Relaxed structures from a DFT study of interstitial Li at the Ga core of the perfect 60° dislocation in GaAs (F-43m)

They can include metastable forms and reference structures, such as a clean host or a free molecule. Learned potentials proposed many of the starting structures, and made any amorphous part.

The defect in the dipole's cell (As288Ga288Li, charge +1), relaxed in r2SCAN:
577
Lattice="18.9511 -19.7375 -0.8986 22.6495 19.7375 0.508 0 0 16.0337" pbc="T T T"
As 24.819 -0.432 -0.228
As 23.015 -3.709 0.013
Ga 18.337 -2.883 -0.001
Ga 25.317 -2.867 0.015
Ga 23.181 -6.172 0.142
As 16.102 -3.756 0.087
As 20.651 -16.853 0.21
Ga 23.034 -16.023 0.207
As 23.193 -13.557 0.237
As 25.608 -10.275 0.232
Ga 20.93 -9.453 0.223
As 20.876 -6.993 0.164
As 27.954 -6.921 0.208
Ga 16.27 -6.196 0.224
As 30.318 -3.434 0.189
Ga 16.126 -16.031 0.268
As 16.277 -13.579 0.327
Ga 25.557 -12.767 0.253
Ga 18.583 -12.739 0.266
As 18.626 -10.285 0.268
Ga 27.952 -9.443 0.272
Ga 30.29 -5.994 0.273
Ga 14.071 -9.479 0.387
As 14.014 -7.058 0.391
Ga 11.647 -3.02 0.418
As 11.14 -0.645 0.387
As 11.787 -10.286 0.512
Li 35.18 -4.482 0.506
Ga 32.817 -2.704 0.492
Ga 9.477 -6.369 0.622
As 7.163 -7.048 0.726
As 9.472 -3.987 0.746
As 40.435 -0.416 0.664
As 33.493 -0.306 0.738
Ga 35.909 0.455 0.694
As 36.46 2.873 0.838
Ga 5.176 -2.856 0.877
Ga 1.216 0.452 1.048
Ga 32.137 3.976 1.009
Ga 34.446 7.047 0.961
As 5.712 -0.44 1.074
Ga 8.139 0.328 1.068
As 8.825 2.742 1.139
As 29.9 3.118 1.143
As 32.132 6.363 1.061
Ga 27.561 7.078 1.241
Ga 29.816 10.283 1.165
Ga 11.358 3.442 1.266
As 11.313 5.996 1.251
Ga 13.649 6.907 1.327
As 13.646 9.435 1.276
As 27.523 9.497 1.258
Ga 25.339 13.589 1.341
Ga 25.442 3.745 1.413
As 18.405 6.147 1.407
As 25.313 6.189 1.353
Ga 20.712 6.974 1.403
As 20.673 9.437 1.376
Ga 15.999 10.201 1.35
Ga 22.978 10.277 1.351
As 16.06 12.721 1.356
As 23.034 12.735 1.381
Ga 18.48 13.508 1.397
As 25.507 16.041 1.421
As 14.447 -0.547 1.545
As 16.252 2.83 1.462
As 23.209 2.86 1.504
Ga 18.553 3.68 1.491
As 18.66 16.02 1.458
Ga 21.071 16.888 1.466
Ga 16.675 0.381 1.668
Ga 23.616 0.422 1.733
As 21.362 -0.442 1.75
As 28.268 -0.349 1.773
As 19.52 -3.719 2.025
Ga 21.794 -2.882 1.987
As 26.601 -3.656 2.065
Ga 14.935 -2.932 2.073
Ga 28.935 -2.757 2.124
Ga 30.259 0.915 2.065
Ga 19.544 -16.018 2.224
Ga 22.043 -12.733 2.242
As 22.095 -10.268 2.23
Ga 24.424 -9.454 2.226
As 17.423 -7.014 2.229
As 24.389 -6.977 2.162
Ga 19.7 -6.173 2.16
Ga 26.713 -6.136 2.189
As 17.204 -16.876 2.26
As 19.713 -13.561 2.263
Ga 15.183 -12.727 2.346
As 29.114 -10.323 2.295
Ga 17.486 -9.459 2.277
As 31.458 -6.896 2.311
As 15.201 -10.294 2.376
Ga 12.873 -6.265 2.413
As 12.752 -3.853 2.401
Ga 10.641 -9.519 2.54
Ga 33.822 -6.152 2.493
As 33.979 -3.62 2.542
As 10.615 -7.122 2.599
Ga 36.48 -2.833 2.601
As 36.972 -0.412 2.687
Ga 39.364 0.433 2.683
Ga 6.078 -6.207 2.755
Ga 8.464 -3.095 2.792
Ga 32.557 0.741 2.789
As 6.161 -3.776 2.856
Ga 35.462 3.795 2.863
As 35.541 6.215 2.944
As 2.276 -0.413 3.048
As 33.171 3.091 2.982
As 9.052 -0.728 3.095
Ga 4.657 0.438 3.077
As 5.209 2.865 3.108
Ga 7.657 3.618 3.139
Ga 30.996 7.12 3.089
As 30.966 9.52 3.147
Ga 28.757 3.91 3.166
As 7.761 6.11 3.163
As 28.718 6.316 3.228
Ga 10.139 6.883 3.236
As 12.668 2.7 3.308
As 24.114 9.455 3.349
Ga 12.481 10.305 3.266
Ga 26.396 10.307 3.279
As 26.428 12.742 3.329
Ga 13.148 0.229 3.428
As 26.595 2.918 3.423
Ga 14.987 3.627 3.424
As 14.877 6.116 3.356
As 21.883 6.158 3.413
Ga 17.205 6.951 3.4
Ga 24.161 7.006 3.362
As 17.183 9.435 3.372
Ga 19.516 10.248 3.382
As 19.586 12.716 3.416
Ga 21.915 13.56 3.396
Ga 24.446 16.893 3.442
As 19.764 2.855 3.521
Ga 22.037 3.701 3.493
As 22.106 16.018 3.471
As 17.899 -0.449 3.72
Ga 20.157 0.408 3.713
Ga 27.036 0.503 3.726
As 24.82 -0.432 3.781
As 23.015 -3.709 4.021
Ga 18.337 -2.883 4.007
Ga 25.317 -2.868 4.025
As 16.102 -3.756 4.095
As 20.65 -16.857 4.219
Ga 23.031 -16.024 4.216
As 23.192 -13.558 4.245
As 25.607 -10.276 4.24
Ga 20.929 -9.453 4.232
As 20.875 -6.993 4.172
As 27.954 -6.921 4.217
Ga 16.27 -6.196 4.233
Ga 23.18 -6.172 4.151
As 30.325 -3.435 4.202
Ga 16.126 -16.031 4.279
As 16.278 -13.579 4.336
Ga 25.556 -12.767 4.261
Ga 18.583 -12.739 4.275
As 18.625 -10.285 4.276
Ga 27.952 -9.443 4.282
Ga 30.291 -5.996 4.291
Ga 14.071 -9.479 4.395
As 14.014 -7.058 4.4
Ga 11.647 -3.02 4.427
As 11.14 -0.645 4.396
As 11.787 -10.286 4.52
Ga 9.477 -6.369 4.63
Ga 32.829 -2.709 4.557
As 7.163 -7.048 4.735
As 40.431 -0.432 4.675
As 33.495 -0.304 4.747
Ga 35.913 0.454 4.71
As 9.472 -3.987 4.755
As 36.461 2.873 4.847
Ga 5.175 -2.856 4.886
Ga 32.136 3.976 5.018
Ga 34.446 7.047 4.97
As 5.712 -0.44 5.083
Ga 8.139 0.328 5.077
Ga 1.207 0.447 5.058
As 8.825 2.742 5.148
As 32.132 6.363 5.069
As 29.901 3.115 5.151
Ga 27.561 7.078 5.25
Ga 29.816 10.282 5.173
Ga 11.358 3.443 5.275
As 11.314 5.997 5.26
Ga 13.649 6.912 5.337
As 13.654 9.438 5.288
As 27.523 9.497 5.267
Ga 25.442 3.745 5.421
As 18.405 6.148 5.418
As 25.313 6.19 5.362
Ga 20.711 6.976 5.413
As 20.672 9.438 5.389
Ga 15.996 10.259 5.364
Ga 22.976 10.278 5.361
As 23.032 12.736 5.393
As 16.065 12.751 5.376
Ga 18.424 13.554 5.412
Ga 25.337 13.589 5.35
As 25.507 16.04 5.431
As 16.252 2.83 5.471
As 23.209 2.86 5.512
Ga 18.553 3.68 5.5
As 18.63 16.017 5.48
Ga 21.006 16.872 5.482
As 14.447 -0.547 5.554
Ga 16.675 0.381 5.676
Ga 23.615 0.422 5.741
As 21.362 -0.442 5.759
As 28.271 -0.352 5.782
As 19.52 -3.718 6.034
Ga 21.794 -2.882 5.995
As 26.601 -3.656 6.073
Ga 14.935 -2.932 6.082
Ga 28.939 -2.763 6.136
Ga 30.262 0.912 6.077
Ga 19.542 -16.019 6.232
As 22.094 -10.269 6.238
Ga 24.424 -9.454 6.234
As 17.423 -7.014 6.237
As 24.388 -6.978 6.171
Ga 19.7 -6.172 6.168
Ga 26.712 -6.137 6.197
As 17.203 -16.88 6.268
As 19.712 -13.562 6.272
Ga 22.043 -12.733 6.25
As 29.116 -10.321 6.304
Ga 17.486 -9.459 6.285
As 31.472 -6.89 6.32
Ga 15.183 -12.726 6.355
As 15.201 -10.294 6.384
Ga 12.873 -6.265 6.422
As 12.752 -3.853 6.41
Ga 10.641 -9.519 6.548
Ga 33.844 -6.125 6.47
As 34.014 -3.639 6.52
As 10.616 -7.122 6.607
Ga 36.45 -2.854 6.583
As 36.972 -0.428 6.697
Ga 39.357 0.428 6.688
Ga 6.077 -6.207 6.763
Ga 8.464 -3.095 6.801
Ga 32.562 0.741 6.801
As 6.161 -3.776 6.865
Ga 35.463 3.795 6.872
As 33.171 3.092 6.99
As 35.541 6.215 6.952
As 9.052 -0.728 7.104
As 2.274 -0.414 7.056
Ga 4.655 0.437 7.085
As 5.208 2.864 7.116
Ga 7.657 3.618 7.147
Ga 30.996 7.12 7.097
Ga 28.758 3.909 7.173
As 7.761 6.111 7.171
As 28.718 6.315 7.236
Ga 10.139 6.885 7.244
As 30.966 9.52 7.155
As 12.668 2.701 7.317
Ga 12.483 10.313 7.271
Ga 26.395 10.307 7.287
As 26.428 12.742 7.338
Ga 13.149 0.229 7.437
As 26.595 2.918 7.43
Ga 14.987 3.63 7.432
As 14.877 6.117 7.364
As 21.882 6.158 7.422
Ga 17.204 6.959 7.408
Ga 24.16 7.007 7.37
As 17.179 9.439 7.373
As 24.114 9.456 7.357
Ga 19.508 10.259 7.39
As 19.572 12.727 7.41
Ga 21.903 13.564 7.404
Ga 24.438 16.892 7.45
As 19.764 2.856 7.529
Ga 22.037 3.702 7.501
As 22.101 16.022 7.472
As 17.899 -0.449 7.728
Ga 20.157 0.408 7.721
Ga 27.036 0.503 7.732
As 24.82 -0.432 7.788
As 23.014 -3.71 8.03
Ga 18.337 -2.882 8.016
Ga 25.316 -2.868 8.031
As 16.102 -3.756 8.104
As 20.649 -16.858 8.227
Ga 23.03 -16.024 8.224
As 25.607 -10.276 8.248
Ga 20.929 -9.453 8.24
As 20.875 -6.993 8.181
As 27.956 -6.921 8.224
Ga 16.27 -6.195 8.241
Ga 23.18 -6.173 8.159
As 30.333 -3.432 8.206
Ga 16.126 -16.031 8.285
As 16.278 -13.579 8.344
As 23.192 -13.558 8.254
Ga 25.556 -12.767 8.269
Ga 18.583 -12.739 8.283
As 18.625 -10.285 8.284
Ga 27.951 -9.442 8.288
Ga 30.292 -5.99 8.29
Ga 14.071 -9.479 8.404
As 14.014 -7.058 8.408
Ga 11.647 -3.02 8.435
As 11.14 -0.645 8.404
As 11.787 -10.286 8.529
Ga 32.867 -2.731 8.511
Ga 9.477 -6.369 8.639
As 7.164 -7.048 8.743
As 40.43 -0.435 8.681
Ga 35.912 0.453 8.71
As 9.473 -3.987 8.763
As 33.501 -0.313 8.754
Ga 5.174 -2.856 8.894
As 36.462 2.872 8.855
Ga 32.136 3.977 9.026
Ga 34.446 7.047 8.978
As 5.711 -0.44 9.091
Ga 8.138 0.329 9.085
Ga 1.204 0.446 9.065
As 32.132 6.363 9.078
As 8.825 2.742 9.156
As 29.901 3.117 9.16
Ga 29.816 10.282 9.182
Ga 11.358 3.444 9.283
As 11.315 5.998 9.268
Ga 13.649 6.916 9.344
Ga 27.561 7.078 9.258
As 13.656 9.441 9.293
As 27.523 9.497 9.275
Ga 25.442 3.745 9.428
As 18.404 6.149 9.425
As 25.313 6.19 9.37
Ga 20.71 6.979 9.42
As 20.669 9.442 9.393
Ga 15.998 10.267 9.366
Ga 22.974 10.28 9.368
As 23.028 12.737 9.398
As 16.062 12.758 9.372
Ga 18.422 13.557 9.414
Ga 25.334 13.589 9.358
As 25.506 16.04 9.437
As 16.252 2.831 9.479
As 23.209 2.86 9.52
Ga 18.553 3.682 9.508
As 18.622 16.021 9.475
Ga 20.999 16.868 9.483
As 14.447 -0.547 9.562
Ga 16.675 0.382 9.685
Ga 23.615 0.422 9.748
As 21.362 -0.442 9.767
As 28.27 -0.351 9.788
As 19.52 -3.718 10.042
Ga 21.794 -2.882 10.003
As 26.6 -3.656 10.08
Ga 14.935 -2.932 10.09
Ga 28.937 -2.762 10.129
Ga 30.263 0.911 10.079
Ga 19.542 -16.019 10.239
As 22.095 -10.268 10.247
Ga 24.424 -9.454 10.242
As 17.423 -7.014 10.245
As 24.388 -6.978 10.179
Ga 19.7 -6.172 10.177
Ga 26.712 -6.136 10.202
As 17.204 -16.879 10.275
As 19.712 -13.562 10.28
Ga 22.043 -12.733 10.258
As 29.117 -10.321 10.311
Ga 17.486 -9.459 10.294
As 31.472 -6.889 10.323
Ga 15.183 -12.726 10.362
As 15.201 -10.293 10.393
Ga 12.873 -6.265 10.43
As 12.752 -3.853 10.418
Ga 33.845 -6.124 10.466
As 34.015 -3.638 10.516
Ga 10.641 -9.519 10.556
As 10.616 -7.122 10.616
Ga 36.451 -2.853 10.579
As 36.972 -0.428 10.7
Ga 39.358 0.428 10.692
Ga 6.077 -6.206 10.771
Ga 8.464 -3.095 10.809
Ga 32.565 0.74 10.798
As 6.161 -3.776 10.872
Ga 35.463 3.795 10.877
As 33.171 3.091 10.998
As 35.541 6.215 10.96
As 9.052 -0.728 11.111
As 2.274 -0.414 11.062
Ga 4.655 0.438 11.093
As 5.208 2.864 11.124
Ga 30.996 7.12 11.106
Ga 7.657 3.619 11.155
Ga 28.757 3.91 11.181
As 7.761 6.111 11.179
As 28.718 6.316 11.244
As 30.966 9.52 11.164
As 12.668 2.701 11.325
Ga 10.139 6.885 11.251
Ga 12.483 10.314 11.274
Ga 26.395 10.307 11.295
As 26.428 12.742 11.344
Ga 13.149 0.23 11.445
As 26.595 2.918 11.438
Ga 14.987 3.63 11.44
As 14.878 6.118 11.371
As 21.883 6.158 11.428
Ga 17.204 6.96 11.414
Ga 24.16 7.007 11.378
As 17.179 9.44 11.377
As 24.114 9.456 11.364
Ga 19.508 10.26 11.397
As 19.573 12.727 11.413
Ga 21.903 13.565 11.411
As 19.764 2.855 11.537
Ga 22.037 3.702 11.508
As 22.102 16.022 11.473
Ga 24.439 16.892 11.455
As 17.899 -0.449 11.737
Ga 20.157 0.408 11.73
Ga 27.035 0.503 11.738
As 24.819 -0.432 11.796
As 23.014 -3.71 12.038
Ga 18.337 -2.882 12.024
Ga 25.316 -2.868 12.038
As 16.102 -3.756 12.112
As 20.65 -16.857 12.235
Ga 23.032 -16.024 12.232
Ga 20.93 -9.453 12.248
As 20.875 -6.993 12.189
As 27.954 -6.921 12.232
Ga 16.27 -6.196 12.25
Ga 23.18 -6.172 12.167
As 30.322 -3.433 12.211
Ga 16.126 -16.03 12.291
As 23.192 -13.558 12.262
Ga 25.556 -12.767 12.277
Ga 18.583 -12.739 12.291
As 18.626 -10.285 12.293
As 25.608 -10.275 12.257
Ga 27.952 -9.443 12.295
Ga 30.291 -5.994 12.291
As 16.278 -13.578 12.352
Ga 14.071 -9.479 12.412
As 14.014 -7.058 12.417
Ga 11.647 -3.02 12.444
As 11.14 -0.645 12.411
As 11.787 -10.286 12.538
Ga 32.835 -2.703 12.464
Ga 9.477 -6.369 12.647
As 40.433 -0.432 12.686
Ga 35.914 0.455 12.709
As 7.163 -7.048 12.751
As 9.473 -3.987 12.771
As 33.496 -0.306 12.762
Ga 5.175 -2.856 12.902
As 36.461 2.873 12.862
Ga 32.137 3.976 13.034
Ga 34.446 7.047 12.986
As 5.712 -0.44 13.099
Ga 8.139 0.329 13.093
Ga 1.208 0.447 13.072
As 32.132 6.363 13.086
As 8.825 2.742 13.164
As 29.9 3.119 13.168
Ga 29.816 10.283 13.19
Ga 11.358 3.444 13.29
As 11.315 5.998 13.276
Ga 27.561 7.078 13.266
As 13.654 9.44 13.298
As 27.523 9.497 13.283
Ga 25.441 3.745 13.437
As 18.405 6.148 13.431
As 25.313 6.19 13.378
Ga 13.649 6.914 13.351
Ga 20.711 6.976 13.427
As 20.672 9.438 13.398
Ga 15.996 10.262 13.369
Ga 22.976 10.278 13.376
As 23.032 12.736 13.402
As 16.066 12.755 13.37
Ga 18.425 13.554 13.416
Ga 25.337 13.589 13.365
As 25.507 16.04 13.443
As 16.252 2.83 13.487
As 23.209 2.86 13.528
Ga 18.553 3.681 13.516
As 18.633 16.018 13.467
Ga 21.009 16.873 13.483
As 14.447 -0.547 13.57
Ga 16.675 0.381 13.693
As 21.362 -0.442 13.775
As 28.268 -0.349 13.797
Ga 23.616 0.422 13.757
Ga 21.794 -2.882 14.012
As 19.52 -3.719 14.051
As 26.6 -3.656 14.088
Ga 14.935 -2.932 14.098
Ga 28.934 -2.757 14.141
Ga 30.259 0.914 14.087
Ga 19.544 -16.017 14.247
As 24.389 -6.977 14.187
Ga 19.7 -6.173 14.185
Ga 26.713 -6.136 14.211
As 17.204 -16.875 14.284
As 19.713 -13.561 14.288
Ga 22.044 -12.733 14.267
As 22.095 -10.268 14.255
As 29.116 -10.322 14.32
Ga 17.486 -9.459 14.302
Ga 24.424 -9.454 14.251
As 17.423 -7.014 14.254
As 31.461 -6.892 14.332
Ga 15.183 -12.727 14.371
As 15.201 -10.294 14.401
Ga 12.873 -6.265 14.439
Ga 33.83 -6.141 14.448
As 12.752 -3.853 14.427
As 33.991 -3.609 14.494
Ga 10.641 -9.519 14.565
As 10.615 -7.122 14.624
Ga 36.492 -2.824 14.558
As 36.975 -0.408 14.71
Ga 39.366 0.435 14.696
Ga 6.078 -6.206 14.78
Ga 8.464 -3.095 14.817
Ga 32.558 0.741 14.81
As 6.161 -3.776 14.881
Ga 35.462 3.795 14.886
As 33.171 3.091 15.006
As 35.541 6.214 14.969
As 9.052 -0.728 15.119
As 2.276 -0.412 15.07
Ga 4.658 0.438 15.101
As 5.209 2.865 15.133
Ga 30.997 7.12 15.114
Ga 7.658 3.619 15.163
Ga 28.757 3.911 15.19
As 7.761 6.111 15.188
As 30.966 9.52 15.172
As 12.668 2.7 15.333
As 28.718 6.316 15.253
Ga 10.14 6.883 15.259
Ga 12.482 10.308 15.279
Ga 26.396 10.307 15.304
As 26.595 2.918 15.447
Ga 14.987 3.628 15.448
As 14.877 6.116 15.379
As 21.883 6.158 15.437
Ga 17.205 6.952 15.422
Ga 24.161 7.006 15.387
As 17.183 9.436 15.378
As 24.114 9.455 15.372
Ga 19.516 10.248 15.404
As 19.586 12.716 15.407
As 26.428 12.742 15.353
Ga 21.915 13.56 15.419
Ga 13.149 0.229 15.453
As 19.765 2.855 15.545
Ga 22.037 3.701 15.517
As 22.107 16.019 15.474
Ga 24.447 16.894 15.464
As 17.899 -0.449 15.745
Ga 20.157 0.408 15.738
Ga 27.035 0.504 15.749
